Simulation summary

compound & symmetry & system & functional & remark & result \\
\hline
BiLi$_{2}$SbTe$_{4}$ & P2/m & Sb$_{\mathrm{Bi}}$[0], 32-atom cell, chemical potentials of the pure elements & PET-MAD-S 1.6 (machine-learned potential) & - & E$_{f}$ 0.40 eV \\
BaMo$_{6}$Te$_{8}$ & R$\bar{3}$ & - & HSE12s & doubtful: the average over energy may be far from the value at the Fermi level itself, and can even change the other way & density of states within about 0.4 eV of the Fermi energy 0.292 states/eV per atom \\
InPd & P2$_{1}$3 & - & GGA-PBEsol & doubtful & density of states within about 0.2 eV of the Fermi energy 0.283 states/eV per atom \\
Ta8Ga2AlGeC4 & Imm2 & - & PET-OMAD-S (machine-learned potential) & - & transverse acoustic velocity v$_{T}$ in polycrystalline form 2.795 km s⁻¹; Debye temperature from elastic constants 384.0 K \\
Ta2WMn & P4/mmm & - & GGA-PBEsol & - & density of states within about 0.2 eV of the Fermi energy 0.567 states/eV per atom; average electron speed at the Fermi level 5.116 10⁵ m/s; Voigt–Reuss–Hill shear modulus 96.06 GPa; E$_{VRH}$ 256.3 GPa; elastic constant C$_{11}$ 412.2 GPa; elastic constant C$_{12}$ 192.2 GPa \\
Ba$_{3}$Cl$_{2}$Sn & - & thin film exposing the (010) face, film thickness ~10 Å, plane indexed on the ordered lattice & GGA-PBEsol & - & workfunction 2.38 eV \\
Nb$_{2}$ScSi$_{2}$ & P4/mbm & V$_{\mathrm{Si}}$[0], 30-atom cell, chemical potentials of the pure elements & HSE & doubtful: it includes the strain energy of another functional's geometry & E$_{f}$ 4.08 eV \\
AlCoCu$_{3}$ & I4mm & (110) slab, film thickness 3.8 Å & GGA-PBEsol & - & net magnetic moment μ 0.38 μ_B/atom \\